Calculated properties

compound, system, theory, remark, thermochemical threshold energy at 0 K [eV]
the gas-phase dissociative ionization e⁻ + SnH2(NH2) → SnH2⁺ (as loosely held pieces) + NH2 + 2 e⁻, -, r2SCAN-D4//ωB97X-D3(BJ), not checked against measurements, 9.96
gas-phase dissociative ionization e⁻ + Sn(NEtMe)2 → Sn(NEtMe) + NEtMe⁺ (rearranged) + 2 e⁻, -, B2GP-PLYP-D3(BJ)//ωB97X-D3(BJ), not checked against measurements, 7.77
gas-phase dissociative electron attachment e⁻ + BH2(OtBu) → BH(OtBu)⁻ + H, -, ωB97M-V//ωB97X-D3(BJ), not checked against measurements, 4.35
gas-phase ion-pair formation e⁻ + Al(vinyl)Cl → AlCl⁻ + C2H3⁺ + e⁻, -, PBE0-D3(BJ)//ωB97X-D3(BJ), not checked against measurements, 10.31
Cl⁻ production by DEA to gas-phase HfCl4(CO) with HfCl3(CO) as the neutral fragment, -, PBE0-D3(BJ)//ωB97X-D3(BJ), not checked against measurements, 0.95
the gas-phase dissociative electron attachment e⁻ + Sn(SiMe3)Cl3 → SnCl3⁻ + SiMe3, -, PBE0-D3(BJ)//ωB97X-D3(BJ), not checked against measurements, -0.94
gas-phase dissociative electron attachment e⁻ + GeMe3(dmae) → GeMe3 + dmae⁻, dmae: 2-dimethylaminoethoxo, r2SCAN-D4//ωB97X-D3(BJ), not checked against measurements, 2.05
gas-phase dissociative ionization e⁻ + Ru(allyl)(cod) → Ru(cod) + allyl⁺ + 2 e⁻, "cod: 1,5-cyclooctadiene", B2GP-PLYP-D3(BJ)//ωB97X-D3(BJ), not checked against measurements, 10.74
gas-phase dissociative electron attachment e⁻ + GeHEt2 → GeHEt + C2H5⁻, -, PBE0-D3(BJ)//ωB97X-D3(BJ), not checked against measurements, 2.39
gas-phase ion-pair formation e⁻ + BH2(NEtMe) → BH(NEtMe)⁺ + H⁻ + e⁻, -, r2SCAN-D4//ωB97X-D3(BJ), not checked against measurements, 9.98
"dissociative electron ionisation of an isolated AlBrI molecule giving neutral AlBr, I⁺ and 2 outgoing electrons", -, ωB97M-V//ωB97X-D3(BJ), not checked against measurements, 11.69
gas-phase dissociative electron attachment e⁻ + CH2=CMeCOOMe → CH3OC(O)CCH2 + CH3⁻, parent molecule: methyl methacrylate, CCSD(T)//ωB97X-D3(BJ), not checked against measurements, 4.34
the gas-phase dissociative ionization e⁻ + SnCl3 → SnCl2 + Cl⁺ + 2 e⁻, -, B2GP-PLYP-D3(BJ)//ωB97X-D3(BJ), not checked against measurements, 14.62
CCl2Br⁺ + Cl + 2e⁻ channel in electron ionization of gaseous CCl3Br, -, B2GP-PLYP-D3(BJ)//ωB97X-D3(BJ), this method's mean absolute error is over its lab check's limit, 10.72
the gas-phase dissociative ionization e⁻ + ZrMe4 → ZrMe3 + CH3⁺ + 2 e⁻, -, CCSD(T)//ωB97X-D3(BJ), not checked against measurements, 13.02
"dissociative electron ionisation of an isolated RuCl3Br molecule giving neutral RuCl2Br, Cl⁺ and 2 outgoing electrons", -, ωB97M-V//ωB97X-D3(BJ), not checked against measurements; a ground state's spin is unsure, 15.36
gas-phase dissociative ionization e⁻ + Ta(NEt2)2 → Ta(NEt2)⁺ (rearranged) + NEt2 + 2 e⁻, -, PBE0-D3(BJ)//ωB97X-D3(BJ), not checked against measurements; a ground state's spin is unsure, 10.01
electron attachment to an isolated TaCl4(NC4H8) molecule with dissociation into neutral TaCl4 and the NC4H8⁻ anion, ligand: pyrrolidino, B2GP-PLYP-D3(BJ)//ωB97X-D3(BJ), not checked against measurements, 3.07
the gas-phase ion-pair formation e⁻ + MnBr(CO)3 → MnBr(CO)2⁻ + CO⁺ + e⁻, -, PBE0-D3(BJ)//ωB97X-D3(BJ), not checked against measurements; the double hybrid and the other functionals disagree; a ground state's spin is unsure, 12.92
gas-phase dissociative electron attachment e⁻ + Ga(vinyl)2 → Ga(vinyl)⁻ + C2H3, -, r2SCAN-D4//ωB97X-D3(BJ), not checked against measurements, 1.47
gas-phase dissociative electron attachment e⁻ + GaMeF → GaF + CH3⁻, -, PBE0-D3(BJ)//ωB97X-D3(BJ), not checked against measurements, 0.86
gas-phase dissociative ionization e⁻ + CH2NMe2 → NMe2⁺ + CH2 + 2 e⁻, parent molecule: dimethylaminomethyl radical, r2SCAN-D4//ωB97X-D3(BJ), "not checked against measurements; a ground state's spin is unsure; the ion is taken intact, though it has a lower isomer", 12.43
gas-phase dissociative ionization e⁻ + SiMe3(SMe) → SiMe2(SMe)⁺ + CH3 + 2 e⁻, -, r2SCAN-D4//ωB97X-D3(BJ), not checked against measurements, 9.62
gas-phase dissociative ionization e⁻ + GaMe(PH3) → Ga(PH3)⁺ + CH3 + 2 e⁻, -, CCSD(T)//ωB97X-D3(BJ), not checked against measurements, 7.95